Crystal, Space group, Functional, Result
AgLiTa2O6, R3, GGA-PBE, density 8.002 g/cm³; mean distance to the nearest neighbour 2.009 Å; lattice constant a 5.421 Å; lattice constant c 14.01 Å; mean distance from the Ag site to its 6 nearest neighbours 2.558 Å
PtPdSi2, P21, r²SCAN, density 9.931 g/cm³; mean distance to the nearest neighbour 2.426 Å; lattice constant a 3.555 Å; lattice constant b 6.022 Å; lattice constant c 5.586 Å; β of the conventional cell 90.01 °